the reaction Ru(acac)2(CO)* → Ru(acac)(CO)* + acac* on Al/Ru-terminated RuAl(110) (acac: acetylacetonate) was studied in RPBE//rev-vdW-DF2, where its activation energy (Ea) relative to the adsorbed reactant state equals 0.19 eV.

Within DFT-HSE06, a H interstitial (H_i) in α-calcium difluoride (net spin 0 μB at charge +1 and 1 μB at charge 0) (remark: one charge is never the lowest (negative U); one vibration describes it poorly; such values missed their lab check) is found to have a dimensionless Huang–Rhys coupling constant S for the defect relaxing in charge state +1 from its charge 0 geometry of 87, an effective phonon energy ħΩ in charge state +1, along the +1/0 configuration coordinate of 70 meV and an effective phonon energy ħΩ in charge state 0, along the +1/0 configuration coordinate of 41 meV.

Within PBEsol on r²SCAN geometries, Bi on Ta's site in amorphous Ta4N (mean over sites) (remark: not checked against measurements; a learned potential made the glass; other atoms move most in some hops; only 2 sites gave a value; sites were chosen for an easy hop of the host's atom) is found to have a migration energy for exchange with a neighbouring Ta vacancy of 1.05 eV.

Within optB88-vdW on rev-vdW-DF2 geometries, an ordered monolayer of the carboxylic acid C13H26O2 (R-COOH → RCOO* + ½ H2, R = dodecyl) on bare Ti(0001) substrate (5.39 molecules per nm², 2 per cell) (remark: not checked against measurements; r2SCAN+rVV10's magnetism here may be an artefact; a carboxylate has bent over, and binds through its carbon too; without spin, though the layer may be magnetic) is found to have an energy of reaction per attached molecule starting from the unfunctionalised substrate and the gas (negative if downhill) of -6.00 eV.

Within r²SCAN with HSE06 band edges, interstitial Ru in Si2CN4 [Aea2] (remark: a lower state may be missing; less sure for a partly filled d or f shell; the host's gap may be too narrow) is found to have a trap level Et − Ev (0/+) of 2.37 eV, a trap depth Ec − Et (0/+) of 3.40 eV, a trap level Et − Ev (2-/0) of 3.77 eV and a trap depth Ec − Et (2-/0) of 2.01 eV.

The reaction In* + 3 F* + 2 CH3OH(g) → In vacancy + InF(OCH3)2(g) + 2 HF(g) at a top In atom (originally bonded to 3 O and 3 F) on fluorinated In2O3(111) surface of the bixbyite phase at a F coverage of 3.4 nm⁻² (1.78 nm² cell) was studied in HSE06-D3(BJ)//r²SCAN+rVV10 (remark: r2SCAN+rVV10 missed its lab check on which materials etch), where its overall reaction energy per atom removed equals 6.76 eV.

The ligand transfer Cl* + CF3COOH → CF3COO* + HCl, which hands CF3COO to a top Hf atom (originally bonded to 4 O and 3 Cl) on chlorinated monoclinic HfO2(-111), with 9.2 Cl per nm² (1.31 nm² cell) was studied in rev-vdW-DF2//r²SCAN+rVV10 (remark: not checked against measurements; includes the strain of a crowded layer), where its adsorption energy of the unreacted molecule (negative = exothermic) equals -0.46 eV and its energy of reaction from isolated reactants to desorbed products, with the surface in its most stable structure found equals -0.36 eV.

Within HSE06 ΔSCF, an added As atom (bonded to 1 N at 1.81 Å, 1 O at 1.90 Å and 1 Si at 2.51 Å; at the interface) at a Si dangling bond (backed by two N and one O) with As in place of the Si (charge -2; at the interface) in a stack of SiO2-covered Si3N4 (remark: atoms' shifts narrowly missed their lab check; one small model of the interface) is found to have a ΔEB(As 3d) relative to AsH3(g) (solid from E_VBM of a-Si3N4, gas from E_vac) of -9.89 eV.